First-principles data

We ran LDA on C15 TaV2 (Fd-3m) and found that its average DOS within approximately ±0.2 eV of the Fermi level is 1.385 states/eV per atom. When MgTiF6 (Fm-3m) is calculated with r²SCAN, the mass per unit volume is 2.722 g/cm3, the mean NN distance is 1.881 Å, the a-axis lattice constant is 7.687 Å and the average distance from the Ti site to its 6 nearest neighbors is 1.867 Å. When K6F4BrCl (C2/m) is calculated with mTASK (remark: doubtful), the direction-averaged hole mass m_h (harmonic mean) is 2.570 m_0. We ran GAM on monoclinic NiP2 (C2/c) (-1.5% biaxial strain in the (010) plane) and found that its lowest optical phonon frequency at Γ (imaginary shown as negative) is 120.7 cm^-1.